When Hf2Sn6PS15 (C2/m) (middle pair) is calculated with DFT-r2SCAN, the shortest P–P distance is 5.130 Å.